Na$_{2}$ZnSn$_{3}$ (Pmc2$_{1}$, no. 26) | r2SCAN meta-GGA | net moment 0.00 μB/atom
ordered Mg$_{0.5}$Zn$_{0.5}$Te (P-4m2, no. 115) | r2SCAN+rVV10 | volume 30.7 Å³/atom